Calculations on AlGaPSb (space group Pmc2_1, No. 26) with HSE06 hybrid DFT yield an energy of mixing from Al2PSb and Ga2PSb in the Pmc21 structure of 5.194 meV/atom and a hole mass (harmonic mean over directions) of 0.247 m_e.